Calculated properties

At the PBEsol level, AlInO₃ in R3c shows a hole mass (harmonic mean over directions) of 2.707 m_e.
At the LDA level, Rb4Cl3Br in Pmmm shows a hole mass (harmonic mean over directions) of 0.982 m_e.
At the r2SCAN+rVV10 level, Ba₃Mn₂O₈ in R3̄m (remark: doubtful) shows a hole mass (harmonic mean over directions) of 4.080 m_e.
According to r²SCAN, Mg₄As₂Te in P6̄m2 has a hole mass (harmonic mean over directions) of 0.517 m_e.
At the TPSS level, LuPO₄ in P6₂22 shows a hole mass (harmonic mean over directions) of 4.023 m_e.
According to PBEsol, a 2D sheet of BiSbTe₃ (both in-plane lattice constants changed by -0.5%) has a hole mass (harmonic mean over directions) of 0.475 m_e, an energy relative to the unstrained cell of 0.384 meV/atom and a mean in-plane stress, positive in tension of -0.377 N/m.
At the mBJ level, ordered Hf₀.₂₅Zr₀.₂₅Ti₀.₅O₂ in Imm2 shows a hole mass (harmonic mean over directions) of 2.268 m_e.
According to r²SCAN, β-LuBO₃ (+1% equibiaxial strain in (0001)) has a hole mass (harmonic mean over directions) of 1.345 m_e, an energy relative to the unstrained cell of 1.680 meV/atom and a mean in-plane stress, positive in tension of 2.865 GPa.
At the PBE+D3(BJ) level, ScAl₂B₃N₆ in Amm2 (remark: doubtful) shows a hole mass (harmonic mean over directions) of 0.937 m_e.
According to optB86b-vdW+U, CsNiP₃O₉ in R3 (remark: doubtful) has a hole mass (harmonic mean over directions) of 4.375 m_e.
At the GFN1-xTB (tight binding) level, h-BN in P6₃/mmc (uniaxial strain ε = -1% along [11̄00]) (remark: doubtful) shows a hole mass (harmonic mean over directions) of 1.242 m_e.
According to LDA, NaBiO₃ in R3̄ (lattice parameters set to NaNbO₃ values) (remark: doubtful) has a hole mass (harmonic mean over directions) of 3.178 m_e.
According to LAK, ZnTiO₃ in C2/m (remark: doubtful) has a hole mass (harmonic mean over directions) of 1.290 m_e.
According to r²SCAN, Ba₃B₂As₄ in P2₁2₁2₁ (+2% equibiaxial strain in (010)) has a hole mass (harmonic mean over directions) of 2.245 m_e.
At the r²SCAN level, CsCl-type CsAu in Pm3̄m shows a hole mass (harmonic mean over directions) of 0.209 m_e.
According to PBE, SnSrTi₂O₆ in Amm2 has a hole mass (harmonic mean over directions) of 1.616 m_e.
According to PBE, ordered In₀.₂₅Ga₀.₅Al₀.₂₅As in Cm (uniaxial strain ε = +0.75% along [001]) has a hole mass (harmonic mean over directions) of 0.100 m_e.
According to LDA, Hf2Zr2S3Se5 in P3m1 (+3% biaxial strain in the (0001) plane, other dimensions held) has a hole mass (harmonic mean over directions) of 0.563 m_e, an energy relative to the unstrained cell of 19.60 meV/atom and a mean in-plane stress, positive in tension of 4.307 GPa.
According to LDA, ScB₇N₈ in Cm (uniaxial strain ∥ [010]: +3%, transverse dimensions constant) (remark: doubtful) has a hole mass (harmonic mean over directions) of 1.966 m_e.
According to PBE+D3(BJ), Cs₂ZnSeSO₆ in R3̄m (R3̄m atomic arrangement with 100% mixed pairs) (remark: doubtful) has a hole mass (harmonic mean over directions) of 6.579 m_e.
According to PBE, Y₂GeSnO₇ in Cm (-2.25% equibiaxial strain in (010)) (remark: doubtful) has a hole mass (harmonic mean over directions) of 2.366 m_e.
According to mBJ, ordered MgSn₀.₅Ge₀.₅O₃ in R3 has a hole mass (harmonic mean over directions) of 2.295 m_e.
According to r²SCAN, K3Cl2I in P-6m2 (at 6 GPa) has a hole mass (harmonic mean over directions) of 0.802 m_e.
According to PBEsol, Ag₃SBr in R3 (lattice parameters set to Ag₃SI values) (remark: doubtful) has a hole mass (harmonic mean over directions) of 1.115 m_e.
At the PBEsol level, ordered Mg₀.₂₅Cd₀.₅Zn₀.₂₅Te in P3m1 shows a hole mass (harmonic mean over directions) of 0.239 m_e.
According to r²SCAN, RbAu₃S₂ in C2/m (uniaxial strain ∥ [010]: -2.25%, transverse dimensions constant) has a hole mass (harmonic mean over directions) of 0.382 m_e, an energy relative to the unstrained cell of 7.559 meV/atom and a uniaxial stress, positive in tension of -3.838 GPa.
At the PBE level, PbZrO₂Se in P4mm (-2% equibiaxial strain in (100)) shows a hole mass (harmonic mean over directions) of 0.546 m_e, an energy relative to the unstrained cell of 7.304 meV/atom and a mean in-plane stress, positive in tension of -2.926 GPa.
At the GLLB-SC level, 4H-SiC (-1% equibiaxial strain in (0001)) shows a hole mass (harmonic mean over directions) of 0.688 m_e. As measured, unstrained SiC (4H, P63mc) has a hole mass of 1 m_e (density-of-states).
At the LDA level, ScYAlN₃ in Imm2 shows a hole mass (harmonic mean over directions) of 0.417 m_e.
According to r2SCAN+D3(BJ), Al₂NP in P6̄m2 has a hole mass (harmonic mean over directions) of 1.394 m_e.
At the WC level, Sc₅AlN₆ in P31m shows a hole mass (harmonic mean over directions) of 0.370 m_e.
According to PBEsol+D3(BJ), ordered Hg₀.₂₅Zn₀.₇₅Se₀.₅Te₀.₅ in Pmm2 has a hole mass (harmonic mean over directions) of 0.093 m_e.